Simulation summary

compound  space group  theory  remark  mixing enthalpy with respect to C2/c CaMg<sub>5</sub>InGa and C2/c CaMg<sub>5</sub>AlIn [meV atom⁻¹]
Ca2Mg10AlIn2Ga  C2  DFT (LDA)  doubtful: it includes the strain energy of another functional's geometry  0.534